MACE-MPA-0 (machine-learned potential) run on MgAgInGa (Cm, monoclinic) finished: formation energy per atom = -0.07 eV/atom
vdW-DF2 run on Rh3P3I5Br (P31m, trigonal) finished: formation energy per atom = -0.47 eV/atom
hybrid DFT (HSE06) run on TaCoNiCu (Pmmm) (remark: doubtful: a missing or small moment may come from starting with too little spin, or none) finished: formation energy per atom = 0.18 eV/atom
r²SCAN+D4 run on SrAl2S2Se2 (Cccm) finished: formation energy per atom = -1.61 eV/atom
DFT (r2SCAN) run on CsTaTeO6 (P312, trigonal) finished: formation energy per atom = -2.06 eV/atom
r²SCAN+SOC run on LiNaGeF6 (P312) finished: formation energy per atom = -2.95 eV/atom
DFT (LDA) run on Ba3STe2 (I4/mmm, tetragonal) finished: formation energy per atom = -2.02 eV/atom
DFT (r2SCAN) run on SrCa2LaRh (P4/mmm, tetragonal) finished: formation energy per atom = -0.30 eV/atom
hybrid DFT (HSE06) run on VPtSi (P63/mmc) finished: formation energy per atom = -0.89 eV/atom
BEEF-vdW run on Ca2MgNi2 (Immm, orthorhombic) finished: formation energy per atom = -0.19 eV/atom
hybrid DFT (HSE06) run on Ga4PAs2Sb (R3m) finished: formation energy per atom = -0.38 eV/atom
DFT (r2SCAN) run on InCuSb2 (Cmmm, orthorhombic) finished: formation energy per atom = 0.09 eV/atom
r²SCAN+rVV10 run on Ba2SnF6 (Immm) finished: formation energy per atom = -3.57 eV/atom
DFT (r2SCAN) run on Cd2SeTe (Pmc2_1, orthorhombic) finished: formation energy per atom = -0.65 eV/atom
hybrid DFT (HSE06) run on Ta3ZrW2 (P4/mmm, tetragonal) finished: formation energy per atom = 0.00 eV/atom
WC run on LuAgOS (Cmme, orthorhombic) (remark: doubtful: it includes the strain energy of another functional's geometry) finished: formation energy per atom = -1.99 eV/atom